Hf5Ge3B in P63/mcm / r2SCAN / density: 12.00 g/cm³ / energy above the convex hull of competing phases: 10 meV per atom / E_coh per atom: 6.32 eV atom⁻¹ / density of states at the Fermi level: 0.53 per eV per atom
lutetium indium aluminum oxide (Lu8InAl7O24) in #2 / PBE0 / computed band-gap energy: 7.72 eV
HfZr3O8 in P-4m2 / r2SCAN / computed band-gap energy: 4.52 eV
PbMg16Hf15N32 in P-4m2 / r2SCAN / ΔEf: -1.56 eV atom⁻¹
titanium rhenium oxide (Ti5ReO12) in #2 / r2SCAN+U / shear modulus: 72 GPa / Young modulus: 191 GPa
calcium manganese tin oxide (Ca2MnSnO6) in #14, (11-2) surface / r2SCAN+U / IP: 6.45 eV
rubidium copper selenide (RbCuSe) in #63 / r2SCAN+rVV10 / ΔEf: -0.79 eV atom⁻¹
Ti2Al6Mg6BaO20 in #148, gap: HSE06, wavelength: 589, thickness: 500 / r2SCAN+U with independent particles and HSE06's gap, where absorption reaches 1 per μm (remark: by direct transitions alone, 0.07 eV above the indirect gap) / photon energy at which the absorption coefficient reaches 1 μm⁻¹: 5.50 eV
manganese nitride (MnN) in #123 / r2SCAN / magnetic moment per atom: 0.07 μ_B/atom
silver iridium oxide (AgIrO3) in #201 / r2SCAN / ΔEf: -0.55 eV atom⁻¹
InKGe4Se10 in #82 / HSE06 / computed band-gap energy: 2.63 eV
MgCdO2 in Pna21 / r2SCAN / density: 5.07 g/cm³ / energy above the convex hull of competing phases: 92 meV per atom / E_coh per atom: 4.13 eV atom⁻¹
ZnSbO3F in #2 / r2SCAN+rVV10 / computed band-gap energy: 1.97 eV
FeCu2Al7 intermetallic in #128, (101) surface, without spin polarization / r2SCAN / γ_surf: 1.44 J m-2
Cu2HgSnTe4 in I-42m / HSEsol / atomic volume: 29.3 Å³/atom
copper magnesium aluminum sulfide (CuMg3AlS5) in #160 / r2SCAN / atomic volume: 18.0 Å³/atom